Calculated properties

With r²SCAN and r²SCAN+rVV10, we obtain for CuAu-ordered Ga2SbAs in P-4m2 a total (electronic + ionic) dielectric constant of 16.
With r²SCAN, we obtain for GaAl3N4 in Pm a total (electronic + ionic) dielectric constant of 9.
With r²SCAN and r²SCAN+rVV10, we obtain for CH₅ClNO₃PZn in P2₁/c a total (electronic + ionic) dielectric constant of 6.
With r²SCAN and r²SCAN+rVV10, we obtain for MgCd2Te3 in Cc a total (electronic + ionic) dielectric constant of 9.